DFT results

formula  system  method  remark  G(top) − G(bottom) at 25 °C for the two points that set the ωB97M-V barrier [kJ mol⁻¹]
Zr(OH)₃-NH₂ + OH⁻ reaction in water (Zr–N cleavage, cluster model of an oxidized Zr nitride surface)  with 3 extra water molecules treated explicitly, 1 mol L⁻¹ etchant, via hydrolysis  B3LYP-D4/C-PCM  this method missed its lab check; the metal has fewer neighbors than in many solids, so may react far more easily than its film; the metal may hold too few waters; ωB97M-V's barriers on metals are below measured ones  42.5
Zr–O bond cleavage in Zr(OH)₂F-OZr(OH)₃ (a cluster model of ZrO₂) by HF together with H₃O⁺ in aqueous solution  explicit solvation by 3 extra waters, 1 molar etchant in preassociated form, bond from metal to entering group formed first  B3LYP-D4/C-PCM  this method missed its lab check; the metal has fewer neighbors than in many solids, so may react far more easily than its film; the metal may hold too few waters; ωB97M-V's barriers on metals are below measured ones; forms with a further bridge, which can be much lower, were left out  53.7
the aqueous cleavage of the B-O bond of B(OH)2-OSi(OH)3 (a cluster model of borosilicate glass) by two HF  3 further explicit waters, etchant at 1 mol/L, its parts already together, associative path  B3LYP-D4/C-PCM  this method missed its lab check  40.1
hydrolytic cleavage in water of the germanium–hydrogen bond of germanium modeled as a GeH(GeH₃)₂–H cluster  direct mechanism in pure water, no adduct, 3 extra explicit H2O  B3LYP-D4/C-PCM  this method missed its lab check; ωB97M-V's barriers for Ge and SiGe are far above those from measured etch rates  190.2
the aqueous oxidation of the Ge-H bond of Ge(GeH3)2F-H (a cluster model of germanium) by HO2⁻  3 further explicit waters, etchant at 1 mol/L, multistep oxidation  B3LYP-D4/C-PCM  this method missed its lab check; ωB97M-V's barriers for Ge and SiGe are far above those from measured etch rates  95.1
H₃PO₄ attack on cyclic Si(OH)₂O(SiH₂O) (a molecular model of strained SiO₂) in aqueous solution with cleavage of the Si–O bond at Si(OH)₂-O  associative attack at 1 molar etchant, with 3 more water molecules included explicitly  B3LYP-D4/C-PCM  this method missed its lab check  21.4
Hf-O bond breaking by HF₂⁻(aq) in HfO₂ modeled as a Hf(OH)₃-OHf(OH)₃ cluster  1 further explicit water, etchant at 1 mol/L, a path on which the metal first binds the new group  B3LYP-D4/C-PCM  this method missed its lab check; the metal has fewer neighbors than in many solids, so may react far more easily than its film; the metal may hold too few waters; with so few waters the separated reactants lie too high, so the etchant seems too reactive; ωB97M-V's barriers on metals are below measured ones; forms with a further bridge, which can be much lower, were left out  51.8
splitting of SiF₃-OSiH₃ (model cluster for SiO₂) at its Si–O bond by aqueous HF with two etchant molecules taking part  with 3 extra water molecules treated explicitly, 1 mol L⁻¹ preassembled etchant, via an associative pathway  B3LYP-D4/C-PCM  this method missed its lab check  30.1
Ge–O bond cleavage in Ge(OH)₃-OGe(OH)₃ (a cluster model of GeO₂) by HF together with H₃O⁺ in aqueous solution  with 3 extra water molecules treated explicitly, 1 mol L⁻¹ preassembled etchant, via an associative pathway  B3LYP-D4/C-PCM  this method missed its lab check  17.4
HF attack on a Si(GeH₃)(OH)₂-GeH₃ cluster representing SiGe with Si–Ge bond rupture in aqueous medium  associative attack at 1 molar etchant, with 3 more water molecules included explicitly  B3LYP-D4/C-PCM  this method missed its lab check; ωB97M-V's barriers for Ge and SiGe are far above those from measured etch rates  60.6
aqueous cleavage of the In-O bond of In(OH)2(H2O)-OSn(OH)3 (a cluster model of an oxide of In, Ga, Zn or Sn, such as IGZO or ITO) by acid hydrolysis with H3O⁺  with 3 extra water molecules treated explicitly, 1 mol L⁻¹ etchant, via hydrolysis  B3LYP-D4/C-PCM  this method missed its lab check; the metal has fewer neighbors than in many solids, so may react far more easily than its film; the metal may hold too few waters; ωB97M-V's barriers on metals are below measured ones; forms with a further bridge, which can be much lower, were left out  48.0
the aqueous cleavage of the Si-H bond of Si(SiH3)(PH2)(OH)-H (a cluster model of silicon with phosphorus) by HF2⁻  3 further explicit waters, etchant at 1 mol/L, associative path  B3LYP-D4/C-PCM  this method missed its lab check  70.8
wet chemical oxidation of the Si-Si bond of Si(OH)₃-SiH₃ (Si cluster model) with aqueous H₂O₂  6 more waters included explicitly, 1 mol dm⁻³ etchant, oxidation proceeds stepwise  B3LYP-D4/C-PCM  this method missed its lab check  83.6
Ge-Si bond breaking by OH⁻(aq) in SiGe modeled as a GeH(SiH₃)F-SiH₃ cluster  associative attack at 1 molar etchant, with 3 more water molecules included explicitly  B3LYP-D4/C-PCM  this method missed its lab check; rough, as its top isn't a saddle; a lower path may exist; ωB97M-V's barriers for Ge and SiGe are far above those from measured etch rates  167.9
Si-Ge bond breaking by OH⁻(aq) in SiGe modeled as a Si(OH)₃-GeH₃ cluster  associative attack at 1 molar etchant, with 3 more water molecules included explicitly  B3LYP-D4/C-PCM  this method missed its lab check; ωB97M-V's barriers for Ge and SiGe are far above those from measured etch rates  68.6
aqueous oxidation of the Si-H bond of Si(OH)-H on an edge of a ten-atom cage cut from silicon and capped with H, as on a (100) face (a cluster model of silicon) by H2O2  3 more waters included explicitly, 1 mol dm⁻³ etchant, oxidation proceeds stepwise  B3LYP-D4/C-PCM  this method missed its lab check  113.0
oxidation of the In–Sb bond in the InSb cluster model InCl₂(H₂O)-SbH₂ by H₂O₂ in aqueous solution  3 more waters included explicitly, 1 mol dm⁻³ etchant, oxidation proceeds stepwise  B3LYP-D4/C-PCM  this method missed its lab check; B3LYP-D4 and ωB97M-V disagree, so the saddle may be misplaced; the metal has fewer neighbors than in many solids, so may react far more easily than its film; the metal may hold too few waters; ωB97M-V's barriers on metals are below measured ones  81.6
aqueous cleavage of the Si-O bond of Si(OH)2F-OSi(OH)3 (a cluster model of SiO2) by water (helped by acetic acid)  associative attack at 1 molar etchant, with 3 more water molecules included explicitly  B3LYP-D4/C-PCM  this method missed its lab check  66.5
the aqueous cleavage of the Si-N bond of Si(NH2)(OH)2-NHSiH3 (a cluster model of silicon nitride) by HF with H3O⁺  3 further explicit waters, etchant at 1 mol/L, its parts already together, associative path  B3LYP-D4/C-PCM  this method missed its lab check; probably overstates the barrier, as another protonated group would leave first; rough, as its top isn't a saddle; ωB97M-V's Si-N barriers are far below those from measured etch rates  12.5
SiO₂ etching by aqueous OH⁻ plus N(CH₃)₄⁺ (cluster Si(OH)₃-OSi(OH)₃, Si-O bond broken)  with 3 extra water molecules treated explicitly, 1 mol L⁻¹ preassembled etchant, via an associative pathway  B3LYP-D4/C-PCM  this method missed its lab check  71.3
Ga-As bond breaking by acid hydrolysis (H₃O⁺, aqueous) in the Ga(OH)₂(H₂O)-AsH₂ cluster model of GaAs  no further explicit waters, etchant at 1 mol/L, hydrolysis  B3LYP-D4/C-PCM  this method missed its lab check; the metal has fewer neighbors than in many solids, so may react far more easily than its film; the metal may hold too few waters; with so few waters the separated reactants lie too high, so the etchant seems too reactive; ωB97M-V's barriers on metals are below measured ones  76.7
Si-O bond breaking by HF₂⁻(aq) in SiO₂ modeled as a SiF₃-OSi(OSiH₃)₃ cluster  associative attack at 1 molar etchant, with 3 more water molecules included explicitly  B3LYP-D4/C-PCM  this method missed its lab check; rough, as its top isn't a saddle  23.3
Si-O cleavage by aqueous HF/H₃PO₄ in a Si(OSiH₃)F₂-OSiH₃ cluster representing SiO₂  with 3 extra water molecules treated explicitly, 1 mol L⁻¹ preassembled etchant, via an associative pathway  B3LYP-D4/C-PCM  this method missed its lab check  56.7
aqueous cleavage of the Ge-O bond of Ge(OH)3-OH by H2O2 (keeping its O-O bond)  associative attack at 1 molar etchant, with 3 more water molecules included explicitly  B3LYP-D4/C-PCM  this method missed its lab check  58.5
aqueous cleavage of the Si-O bond of SiF-O at a corner of the cage Si4O6, whose other corners bear H (a cluster model of SiO2) by HF  associative attack at 1 molar etchant, with 3 more water molecules included explicitly  B3LYP-D4/C-PCM  this method missed its lab check  30.3
wet-chemical scission of the organosilicate low-k model compound SiF₃–CH₃ at its Si–C bond by OH⁻ plus N(CH₃)₄⁺ in aqueous medium  with 3 extra water molecules treated explicitly, 1 mol L⁻¹ preassembled etchant, via an associative pathway  B3LYP-D4/C-PCM  this method missed its lab check  165.3
wet-chemical oxidation of the In-P bond in InP (In(OH)₂(H₂O)-PH₂ cluster) by aqueous H₂O₂ containing H₃O⁺  3 additional explicit water molecules, 1 M preassociated etchant, stepwise oxidation  B3LYP-D4/C-PCM  this method missed its lab check; the metal has fewer neighbors than in many solids, so may react far more easily than its film; the metal may hold too few waters; ωB97M-V's barriers on metals are below measured ones  93.7
the aqueous cleavage of the Si-N bond of Si(NHSiH3)2(NH2)-NHSiH3 (a cluster model of silicon nitride) by F⁻  3 further explicit waters, etchant at 1 mol/L, associative path  B3LYP-D4/C-PCM  this method missed its lab check; ωB97M-V's Si-N barriers are far below those from measured etch rates  93.6
HF/AcOH-induced Si–O scission in Si(OH)₃-OSiH₃ (a cluster mimicking SiO₂) in aqueous medium  with 3 extra water molecules treated explicitly, 1 mol L⁻¹ preassembled etchant, via an associative pathway  B3LYP-D4/C-PCM  this method missed its lab check  46.0
oxidation of the Ge–Si bond in the SiGe cluster model Ge(SiH₃)₂F-SiH₃ by HO₂⁻ in water  3 more waters included explicitly, 1 mol dm⁻³ etchant, oxidation proceeds stepwise  B3LYP-D4/C-PCM  this method missed its lab check; ωB97M-V's barriers for Ge and SiGe are far above those from measured etch rates  22.0
scission by HF(aq) with CH3COOH(aq) of the Si–N bond in the Si(NH₂)₃-N(SiH₃)₂ cluster model of SiN_x  with 3 extra water molecules treated explicitly, 1 mol L⁻¹ preassembled etchant, via an associative pathway  B3LYP-D4/C-PCM  this method missed its lab check; probably overstates the barrier, as another protonated group would leave first; another path, with a much lower barrier, may be taken instead; ωB97M-V's Si-N barriers are far below those from measured etch rates  85.1
the aqueous cleavage of the Ge-H bond of GeH(GeH3)2-H (a cluster model of germanium) by H2F3⁻  3 further explicit waters, etchant at 1 mol/L, direct path with no adduct  B3LYP-D4/C-PCM  this method missed its lab check; ωB97M-V's barriers for Ge and SiGe are far above those from measured etch rates  138.4